Q: What does HSE06 give for ScYSb$_{2}$O$_{8}$ [I$\bar{4}$m2]?
A: The maximum zone-centre vibrational frequency of the computational cell is 866.1 cm⁻¹.

Q: What does SG4 give for BiCdMgLi$_{2}$Sb [Pmm2]?
A: The maximum zone-centre vibrational frequency of the computational cell is 311.9 cm⁻¹ and the enthalpy of mixing ΔH$_{mix}$ from the P$\bar{4}$m2 end members Li$_{2}$MgCdBi$_{2}$ and Li$_{2}$MgCdSb$_{2}$ is 2.716 meV atom⁻¹.

Task: estimate the r2SCAN+D3(BJ)-ATM result for Zn$_{3}$BeTe$_{4}$ [P$\bar{4}$3m].
Answer: maximum zone-centre vibrational frequency of the computational cell 420.0 cm⁻¹ and enthalpy of mixing ΔH$_{mix}$ from the F$\bar{4}$3m end members ZnTe and BeTe 12.40 meV atom⁻¹

Q: What does HSE06 give for ScAgS$_{2}$ [I$\bar{4}$2d]?
A: The maximum zone-centre vibrational frequency of the computational cell is 351.8 cm⁻¹.

Q: What does HSE06 give for TiAl$_{4}$O$_{8}$ [C2/m]?
A: The maximum zone-centre vibrational frequency of the computational cell is 904.7 cm⁻¹.

Q: What does HSE06 give for In$_{2}$Ca$_{3}$As$_{4}$ [C2/m]?
A: The maximum zone-centre vibrational frequency of the computational cell is 231.9 cm⁻¹.

Task: estimate the PBEsol result for ZnCd$_{2}$Se$_{3}$ [Cm].
Answer: maximum zone-centre vibrational frequency of the computational cell 218.2 cm⁻¹

Q: What does r2SCAN give for GaCd$_{2}$CsSe$_{4}$ [I$\bar{4}$2m]?
A: The maximum zone-centre vibrational frequency of the computational cell is 247.5 cm⁻¹.

Task: estimate the AM05 result for BST 50/50 [Fm$\bar{3}$m].
Answer: maximum zone-centre vibrational frequency of the computational cell 777.5 cm⁻¹

Q: What does PET-MAD-S 1.6 (machine-learned potential) give for Zr$_{2}$TiHfN [Pmmm]?
A: The maximum zone-centre vibrational frequency of the computational cell is 575.3 cm⁻¹ and the enthalpy of mixing ΔH$_{mix}$ from the P4/mmm end members Hf$_{2}$Zr$_{2}$N and Ti$_{2}$Zr$_{2}$N is -9.978 meV atom⁻¹.

Q: What does HSE06 give for BaSr2Pb3Se6 [C2/m]?
A: The maximum zone-centre vibrational frequency of the computational cell is 147.3 cm⁻¹.

Q: What does PBEsol give for delafossite copper scandium oxide [R$\bar{3}$m]?
A: The maximum zone-centre vibrational frequency of the computational cell is 692.9 cm⁻¹.

Task: estimate the PBEsol result for Ga$_{5}$ScCa$_{4}$O$_{13}$ [I$\bar{4}$].
Answer: maximum zone-centre vibrational frequency of the computational cell 738.0 cm⁻¹ and polycrystalline Poisson's ratio ν (Hill average) 0.339

Task: estimate the HSE06 result for InHgF$_{5}$ [Cmcm].
Answer: maximum zone-centre vibrational frequency of the computational cell 516.4 cm⁻¹

Task: estimate the PBEsol result for zinc-blende strontium monoxide [F$\bar{4}$3m].
Answer: maximum zone-centre vibrational frequency of the computational cell 419.5 cm⁻¹

Task: estimate the HSE06 result for AlGa$_{3}$P$_{3}$N [Pmm2].
Answer: maximum zone-centre vibrational frequency of the computational cell 545.9 cm⁻¹

Task: estimate the HSE06+D3 result for BeZnIBr3 [P1].
Answer: maximum zone-centre vibrational frequency of the computational cell 498.4 cm⁻¹ and enthalpy of mixing ΔH$_{mix}$ from the I222 end members BeZnI$_{4}$ and BeZnBr$_{4}$ 2.731 meV atom⁻¹

Task: estimate the LDA result for dibismuth triselenide [C2/m].
Answer: maximum zone-centre vibrational frequency of the computational cell 180.2 cm⁻¹

Task: estimate the MACE-MPA-0 (machine-learned potential) result for Zn3CoN [P4/mmm].
Answer: maximum zone-centre vibrational frequency of the computational cell 837.8 cm⁻¹

Task: estimate the HSE06 result for PdSn2 [Fm-3m].
Answer: maximum zone-centre vibrational frequency of the computational cell 163.9 cm⁻¹

Task: estimate the r2SCAN+D3(BJ) result for InSb3STeSe4 [Cm].
Answer: maximum zone-centre vibrational frequency of the computational cell 236.8 cm⁻¹ and enthalpy of mixing ΔH$_{mix}$ from the Cm end members InSb$_{3}$STe$_{5}$ and InSb$_{3}$SSe$_{5}$ -1.821 meV atom⁻¹

Q: What does optPBE-vdW give for lanthanum monochloride [C2/m] (remark: doubtful: this method may have relaxed the cell to another structure than the given one)?
A: The maximum zone-centre vibrational frequency of the computational cell is 228.3 cm⁻¹.

Task: estimate the PET-MAD-S 1.6+D3(BJ) (machine-learned potential) result for Te$_{4}$As$_{3}$PCl$_{4}$ [P3m1].
Answer: maximum zone-centre vibrational frequency of the computational cell 289.0 cm⁻¹ and enthalpy of mixing ΔH$_{mix}$ from the P3m1 end members TeAsCl and TePCl -6.159 meV atom⁻¹

Q: What does PBEsol give for rock-salt MgSe [Fm-3m]?
A: The maximum zone-centre vibrational frequency of the computational cell is 329.2 cm⁻¹.

Q: What does PET-OMAD-S (machine-learned potential) give for Pb$_{4}$GeCSn$_{2}$ [R3m]?
A: The maximum zone-centre vibrational frequency of the computational cell is 576.6 cm⁻¹.

Task: estimate the PET-MAD-S 1.6 (machine-learned potential) result for K$_{2}$I$_{2}$BrCl [P1].
Answer: maximum zone-centre vibrational frequency of the computational cell 183.7 cm⁻¹

Task: estimate the PBEsol result for CdMgSe$_{2}$ [I4$_{1}$/amd].
Answer: maximum zone-centre vibrational frequency of the computational cell 214.3 cm⁻¹

Q: What does PBEsol give for Cd$_{4}$TeO$_{3}$ [P$\bar{4}$3m]?
A: The maximum zone-centre vibrational frequency of the computational cell is 377.5 cm⁻¹ and the enthalpy of mixing ΔH$_{mix}$ from the F$\bar{4}$3m end members CdTe and CdO is 139.4 meV atom⁻¹.

Q: What does SevenNet-l3i5 (machine-learned potential) give for anatase-type zirconium(IV) oxide [I4$_{1}$/amd]?
A: The maximum zone-centre vibrational frequency of the computational cell is 769.5 cm⁻¹.

Task: estimate the PET-OMat-S (machine-learned potential) result for AuAg$_{5}$ [Pmmm].
Answer: maximum zone-centre vibrational frequency of the computational cell 153.0 cm⁻¹

Task: estimate the PBEsol result for NbTaSrCaBa$_{2}$O$_{9}$ [P3m1].
Answer: maximum zone-centre vibrational frequency of the computational cell 840.7 cm⁻¹

Task: estimate the HSE06 result for nickel cyanamide [R$\bar{3}$m] (-1.5% equibiaxial strain in (0001)).
Answer: maximum zone-centre vibrational frequency of the computational cell 2273 cm⁻¹, maximum local spin moment 1.648 Bohr magnetons, strain energy E$_{s}$ 2.946 meV atom⁻¹ and average in-plane stress (σ$_{xx}$ + σ$_{yy}$)/2 (tensile > 0) -3.203 GPa